formula & case & method & remark & result \\
\hline
non-crystalline In–Ga–Zn oxide with [In]:[Ga]:[Zn] = 1:1:2 & O atom (bonded to 2 Ga and 1 Zn; 2.84 Å from the defect) at interstitial H (charge +1; as a hydroxyl; nearest metals Zn at 2.5 Å, Zn at 2.5 Å, In at 2.7 Å, In at 2.7 Å and In at 2.7 Å) & DFT-r2SCAN & such values missed their lab check; a learned potential made the glass; includes a lasting rearrangement of the glass & ¹⁷O quadrupolar coupling constant C_Q 4.65 MHz; asymmetry η$_{Q}$ of the quadrupole coupling tensor 0.58 \\
non-crystalline In–Ga–Zn oxide with [In]:[Ga]:[Zn] = 1:3:6 & O atom (bonded to 1 In, 1 Ga and 2 Zn at 1.92 to 2.25 Å), defect-free, quenched sample 6 & HSE06 on r2SCAN geometries & such values missed their lab check; a learned potential made the glass; the sign means little, as η is near 1 & ¹⁷O quadrupolar coupling constant C_Q -2.54 MHz \\
amorphous Ga-Zn oxide (Ga:Zn = 1:5) & O atom (neighbours Zn at 1.86 Å (which has 3 O), Zn at 1.99 Å (4 O), Zn at 2.05 Å (4 O), Zn at 2.08 Å (5 O); 4.0 Å from the defect) at interstitial H (charge -1; as H on metal; nearest metals Zn at 1.6 Å, Zn at 1.7 Å, Zn at 3.1 Å, Zn at 3.5 Å and Ga at 3.5 Å) & LAK on r2SCAN geometries & such values missed their lab check; a learned potential made the glass; usually not the lowest form at this charge; includes a lasting rearrangement of the glass & ¹⁷O quadrupolar coupling constant C_Q -2.64 MHz; asymmetry η$_{Q}$ of the quadrupole coupling tensor 0.62 \\
amorphous In-Ga-O with In:Ga = 1:5 & O atom (bonded to 1 In and 2 Ga at 1.86 to 2.13 Å), defect-free, quenched sample 3 & DFT-r2SCAN & such values missed their lab check; a learned potential made the glass & ¹⁷O quadrupolar coupling constant C_Q 5.87 MHz; asymmetry η$_{Q}$ of the quadrupole coupling tensor 0.25 \\
non-crystalline In–Ga–Zn oxide with [In]:[Ga]:[Zn] = 3:2:1 & O atom (bonded to 1 In and 2 Ga at 1.83 to 2.11 Å), defect-free, quenched sample 6 & DFT-r2SCAN & such values missed their lab check; a learned potential made the glass & ¹⁷O quadrupolar coupling constant C_Q 4.90 MHz; asymmetry η$_{Q}$ of the quadrupole coupling tensor 0.42 \\
amorphous Ga-Zn oxide (Ga:Zn = 2:1) & O atom (bonded to 3 Ga; 3.33 Å from the defect) at an O vacancy (charge +2; the missing O was bonded to 2 Ga and 1 Zn; nearest metals Ga at 1.9 Å, Ga at 2.1 Å, Zn at 2.5 Å, Ga at 3.4 Å and Ga at 3.5 Å) & HSE06 on r2SCAN geometries & such values missed their lab check; a learned potential made the glass & ¹⁷O quadrupolar coupling constant C_Q 4.61 MHz \\
a-InGaZnO$_{4}$ obtained at a quenching rate of 3 K ps⁻¹ & O atom (neighbours Ga at 1.86 Å (which has 4 O), Ga at 1.87 Å (5 O), In at 2.17 Å (6 O); 2.9 Å from the defect) at an O vacancy holding one H (charge +1; as H on metal; the missing O was bonded to 1 In, 1 Ga and 1 Zn; nearest metals Zn at 1.8 Å, In at 2.0 Å, Ga at 2.5 Å, Ga at 3.3 Å and In at 3.7 Å) & HSE06 on r2SCAN geometries & such values missed their lab check; a learned potential made the glass; the sign means little, as η is near 1 & ¹⁷O quadrupolar coupling constant C_Q 4.29 MHz; asymmetry η$_{Q}$ of the quadrupole coupling tensor 0.99 \\
amorphous Ga-Zn-O with Ga:Zn = 1:2 & O atom (bonded to 2 Ga and 1 Zn; 3.25 Å from the defect) at an O vacancy holding one H (charge +1; as H on metal; the missing O was bonded to 1 Ga and 3 Zn; nearest metals Ga at 1.8 Å, Zn at 2.3 Å, Zn at 2.4 Å, Zn at 2.5 Å and Zn at 3.6 Å) & HSE06 on r2SCAN geometries & such values missed their lab check; a learned potential made the glass; the sign means little, as η is near 1 & ¹⁷O quadrupolar coupling constant C_Q 4.47 MHz \\
amorphous In2O3 & O atom (bonded to 4 In; 2.91 Å from the defect) at interstitial H (charge -1; as H on metal; nearest metals In at 1.9 Å, In at 2.7 Å, In at 2.9 Å, In at 3.1 Å and In at 3.2 Å) & DFT-r2SCAN & such values missed their lab check; a learned potential made the glass; usually not the lowest form at this charge & ¹⁷O quadrupolar coupling constant C_Q 2.36 MHz; asymmetry η$_{Q}$ of the quadrupole coupling tensor 0.42 \\
amorphous In-Zn-O with In:Zn = 2:1 & O atom (bonded to 4 In; 3.50 Å from the defect) at interstitial H (charge -1; as a hydroxyl; nearest metals In at 2.4 Å, In at 2.5 Å, Zn at 2.6 Å, In at 2.7 Å and In at 2.8 Å) & DFT-r2SCAN & such values missed their lab check; a learned potential made the glass; it may ionize in a larger cell; metals trap two of the electrons, and in HSE06 such forms are almost never as stable as charge +1; includes a lasting rearrangement of the glass & ¹⁷O quadrupolar coupling constant C_Q 3.13 MHz; asymmetry η$_{Q}$ of the quadrupole coupling tensor 0.85 \\
amorphous In-Ga-Zn oxide (In:Ga:Zn = 2:3:1) & O atom (bonded to 4 In at 2.07 to 2.30 Å), defect-free, quenched sample 4 & HSE06 on r2SCAN geometries & such values missed their lab check; a learned potential made the glass & ¹⁷O quadrupolar coupling constant C_Q -3.55 MHz \\
non-crystalline In–Ga–Zn oxide with [In]:[Ga]:[Zn] = 3:1:1 & O atom (bonded to 2 In and 1 Zn at 1.93 to 2.08 Å), defect-free, quenched sample 7 & HSE06 on r2SCAN geometries & such values missed their lab check; a learned potential made the glass & ¹⁷O quadrupolar coupling constant C_Q 5.02 MHz \\
non-crystalline In–Ga–Zn oxide with [In]:[Ga]:[Zn] = 2:1:3 & O atom (bonded to 1 In, 1 Ga and 1 Zn; to 2 In, 1 Ga and 1 Zn without the defect; 2.65 Å from the defect) at interstitial H (charge -1; as H on metal; nearest metals Ga at 1.6 Å, In at 2.1 Å, In at 2.9 Å, Zn at 3.4 Å and Ga at 3.7 Å) & DFT-r2SCAN & such values missed their lab check; a learned potential made the glass; usually not the lowest form at this charge; includes a lasting rearrangement of the glass & ¹⁷O quadrupolar coupling constant C_Q 3.59 MHz; asymmetry η$_{Q}$ of the quadrupole coupling tensor 0.78 \\
amorphous In-Ga-O with In:Ga = 2:1 & O atom (bonded to 2 In and 1 Ga; 2.92 Å from the defect) at an O vacancy (charge 0; the missing O was bonded to 2 In and 2 Ga; nearest metals Ga at 1.6 Å, Ga at 1.7 Å, In at 2.6 Å, In at 2.8 Å and Ga at 3.4 Å) & LAK on r2SCAN geometries & such values missed their lab check; a learned potential made the glass; includes a lasting rearrangement of the glass & ¹⁷O quadrupolar coupling constant C_Q 4.72 MHz \\
amorphous Ga-Zn oxide (Ga:Zn = 1:1) & O atom (bonded to 2 Ga and 2 Zn; 2.62 Å from the defect) at an O vacancy (charge +2; the missing O was bonded to 2 Ga and 1 Zn; nearest metals Ga at 1.6 Å, Ga at 2.0 Å, Zn at 2.0 Å, Zn at 3.0 Å and Zn at 3.4 Å) & DFT-r2SCAN & such values missed their lab check; a learned potential made the glass; includes a lasting rearrangement of the glass & ¹⁷O quadrupolar coupling constant C_Q -4.00 MHz; asymmetry η$_{Q}$ of the quadrupole coupling tensor 0.39 \\
amorphous Ga-Zn-O with Ga:Zn = 5:1 & O atom (bonded to 2 Ga and 1 Zn at 1.80 to 1.92 Å), defect-free, quenched sample 3 & DFT-r2SCAN & such values missed their lab check; a learned potential made the glass & ¹⁷O quadrupolar coupling constant C_Q 5.32 MHz; asymmetry η$_{Q}$ of the quadrupole coupling tensor 0.28 \\